Computed values

crystal & space group & method & result \\
\hline
Fr2VAs2 & Ibam & r2SCAN+rVV10 & magnitude of the V spin magnetic moment with spin-orbit coupling 1.36 Bohr magnetons; magnitude of the As spin magnetic moment with spin-orbit coupling 0.15 Bohr magnetons \\
Yb$_{2}$CuPo$_{2}$O$_{6}$(SO$_{4}$)$_{2}$ & P-1 & r2SCAN+U & magnitude of the Yb spin magnetic moment with spin-orbit coupling 0.86 Bohr magnetons; magnitude of the Cu spin magnetic moment with spin-orbit coupling 0.70 Bohr magnetons \\
Cs2ReI2Br4 & I4/mmm & r2SCAN+rVV10 & magnitude of the Re spin magnetic moment with spin-orbit coupling 1.92 Bohr magnetons \\
Ce$_{4}$ThO$_{9}$ & I-4 & r2SCAN+U & magnitude of the Ce spin magnetic moment with spin-orbit coupling 0.47 Bohr magnetons; total m$_{s}$ (with SOC) 1.94 μB per formula unit \\
CsLiNpO3 & Cmcm & r²SCAN & magnitude of the Np spin magnetic moment with spin-orbit coupling 2.49 Bohr magnetons; total m$_{s}$ (with SOC) 2.87 μB per formula unit \\
Tl$_{2}$MnCl$_{5}$ & Cm & r2SCAN+U+rVV10 & magnitude of the Mn spin magnetic moment with spin-orbit coupling 3.71 Bohr magnetons; total m$_{s}$ (with SOC) 4.00 μB per formula unit \\
Ti$_{5}$Ta$_{4}$Nb$_{2}$ & P-1 & r²SCAN & magnitude of the Ti spin magnetic moment with spin-orbit coupling 0.50 Bohr magnetons; total m$_{s}$ (with SOC) 0.49 μB per formula unit \\
Fr3NpF6 & C2/m & r²SCAN & magnitude of the Np spin magnetic moment with spin-orbit coupling 3.31 Bohr magnetons; total m$_{s}$ (with SOC) 3.88 μB per formula unit \\
EuAuAl & Pnma & r²SCAN & magnitude of the Eu spin magnetic moment with spin-orbit coupling 6.75 Bohr magnetons \\
VNiPt$_{4}$ & C2/m & r²SCAN & magnitude of the V spin magnetic moment with spin-orbit coupling 0.72 Bohr magnetons; magnitude of the Ni spin magnetic moment with spin-orbit coupling 0.73 Bohr magnetons; total m$_{s}$ (with SOC) 1.64 μB per formula unit \\
KAg2SnF8 & P2/m & r²SCAN & magnitude of the Ag spin magnetic moment with spin-orbit coupling 0.28 Bohr magnetons \\
EuCdBi$_{2}$ & I4/mmm & r2SCAN+rVV10 & magnitude of the Eu spin magnetic moment with spin-orbit coupling 6.87 Bohr magnetons \\
UHg$_{2}$Cl$_{5}$ & I4/mmm, tetragonal & r2SCAN+rVV10 & magnitude of the U spin magnetic moment with spin-orbit coupling 1.44 Bohr magnetons; total m$_{s}$ (with SOC) 1.50 μB per formula unit \\
MnAu$_{6}$Zn$_{2}$ & C2/c & r²SCAN & magnitude of the Mn spin magnetic moment with spin-orbit coupling 4.25 Bohr magnetons \\
Mn$_{2}$Rh$_{3}$Ir$_{2}$ & C2/m & r²SCAN & magnitude of the Mn spin magnetic moment with spin-orbit coupling 3.61 Bohr magnetons \\
Li$_{2}$LaNpF$_{8}$ & I-4 & r²SCAN & magnitude of the Np spin magnetic moment with spin-orbit coupling 3.36 Bohr magnetons \\
MnPt$_{2}$Cu & P4/mmm & r²SCAN & magnitude of the Mn spin magnetic moment with spin-orbit coupling 3.95 Bohr magnetons \\
KPuSn$_{2}$F$_{8}$ & P-1 & r²SCAN & magnitude of the Pu spin magnetic moment with spin-orbit coupling 4.17 Bohr magnetons; total m$_{s}$ (with SOC) 4.86 μB per formula unit \\
K$_{3}$CrPu$_{3}$S$_{8}$ & R-3m & r2SCAN+rVV10 & magnitude of the Cr spin magnetic moment with spin-orbit coupling 2.90 Bohr magnetons; magnitude of the Pu spin magnetic moment with spin-orbit coupling 4.32 Bohr magnetons; total m$_{s}$ (with SOC) 16.56 μB per formula unit \\
Ni6Ir2Ga & P-1 & r²SCAN & magnitude of the Ir spin magnetic moment with spin-orbit coupling 0.34 Bohr magnetons; total m$_{s}$ (with SOC) 3.74 μB per formula unit \\
Ba$_{6}$AuIn & R-3 & r²SCAN & magnitude of the In spin magnetic moment with spin-orbit coupling 0.34 Bohr magnetons \\
Ti$_{4}$GaSn & P-6m2 & r²SCAN & magnitude of the Ti spin magnetic moment with spin-orbit coupling 0.37 Bohr magnetons; total m$_{s}$ (with SOC) 0.82 μB per formula unit \\
TaV2Pt8 & C2/m & r²SCAN & magnitude of the V spin magnetic moment with spin-orbit coupling 1.19 Bohr magnetons \\
HfCoIn & Cmcm & r²SCAN & magnitude of the Co spin magnetic moment with spin-orbit coupling 0.88 Bohr magnetons \\
Ba$_{2}$PuTaO$_{6}$ & C2/m & r2SCAN+U & magnitude of the Pu spin magnetic moment with spin-orbit coupling 4.18 Bohr magnetons \\
RbAmO$_{2}$ & P6$_{3}$/mmc & r²SCAN & magnitude of the Am spin magnetic moment with spin-orbit coupling 5.27 Bohr magnetons; total m$_{s}$ (with SOC) 5.83 μB per formula unit \\
LiNpBr$_{5}$ & C2/c & r2SCAN+rVV10 & magnitude of the Np spin magnetic moment with spin-orbit coupling 2.81 Bohr magnetons \\
Sr2CrPuO6 & P-1 & r2SCAN+U & magnitude of the Cr spin magnetic moment with spin-orbit coupling 2.40 Bohr magnetons; magnitude of the Pu spin magnetic moment with spin-orbit coupling 2.63 Bohr magnetons \\
BaAuPuTe$_{3}$ & Cmcm & r2SCAN+rVV10 & magnitude of the Pu spin magnetic moment with spin-orbit coupling 4.80 Bohr magnetons; total m$_{s}$ (with SOC) 4.87 μB per formula unit \\
TaNi$_{2}$Ru & I4/mmm & r²SCAN & magnitude of the Ni spin magnetic moment with spin-orbit coupling 0.48 Bohr magnetons; magnitude of the Ru spin magnetic moment with spin-orbit coupling 0.42 Bohr magnetons; total m$_{s}$ (with SOC) 1.14 μB per formula unit \\
Ba2Y2CuPtO8 & Pnma & r²SCAN & magnitude of the Cu spin magnetic moment with spin-orbit coupling 0.63 Bohr magnetons \\
Sc$_{3}$Zr$_{3}$MnSb$_{2}$ & P-62m & r²SCAN & magnitude of the Zr spin magnetic moment with spin-orbit coupling 0.16 Bohr magnetons; magnitude of the Mn spin magnetic moment with spin-orbit coupling 2.95 Bohr magnetons \\